Calculated properties

Compound; Space group; Case; Theory; Surface energy [J/m2]
PdCu3Au4; P4/mmm; (104)-oriented surface; DFT-r2SCAN; 1.2
CuHgTe2; I-42d; (101)-oriented surface; DFT-r2SCAN; 0.3
Gd2CdSe4; Fd-3m; (111)-oriented surface; DFT-r2SCAN; 0.6
BaAs2P; C2/m; (001) surface; r²SCAN+rVV10; 0.8
Ga2Al4O9; P-3c1; (11-22) surface; DFT-r2SCAN; 1.9
SrCu2Ga; R-3m; (10-14)-oriented surface; DFT-r2SCAN; 0.9
MnNi2; I41/amd; (114)-oriented surface; DFT-r2SCAN; 2.2
Sc3TaH8; I4/mmm; (112)-oriented surface; DFT-r2SCAN; 1.2